At the r2SCAN+rVV10 level, the (21-31) surface of KXe34Cl [P-6m2] (remark: perhaps lowered by a distortion) shows a surface energy γ of 0.09 J m⁻². According to r2SCAN, the (110) surface of TaGa2Al [I4/mmm] has a surface energy γ of 1.49 J m⁻².